Simulation summary

In experiments on MgO (Fm-3m), the band gap is 7.8 eV (direct). Calculations on wurtzite magnesium oxide (space group P6_3mc, #186) with HSE06 yield a theoretical min. direct gap of 5.006 eV.
With PBE, we obtain for Co2GeSi (space group P21) (+1% uniaxial strain along [010]) a V/N of 11.7 Å^3/atom.
With PBE, we obtain for O6ReW (space group Pmma, #51) (remark: doubtful: it includes the strain energy of another functional's geometry) an enthalpy of formation of -1.92 eV per atom.
Calculations on NbO6TiV (space group Cm, #8) (ε_biax = -3% in the (001) plane) with PBE yield a V/N of 11.4 Å^3/atom.